Computed values

WTiS2Se2 (Cm), freestanding sheet, N = 2 layers / PBE+D3(BJ) / average nearest-neighbour interatomic distance: 2.448 Å / thickness excluding van der Waals radii: 9.366 Å / average layer-to-layer distance: 6.082 Å
FePdNi (010) surface (Imm2), film thickness 3.5 Å / PBEsol / net magnetic moment μ: 1.4 μB per atom